Ga_As centre near the interface of Al2O3-capped In0.5Ga0.5As(110), 9.1 Å deep in In0.5Ga0.5As, measured from interface 2 (lower (110) face of In0.5Ga0.5As against Al2O3), 2 Ga + 2 In neighbours; r2SCAN (remark: one site in one model; the same calculation in HSE06 missed its lab check); transition level above valence band of In0.5Ga0.5As (0/-1) 0.18 eV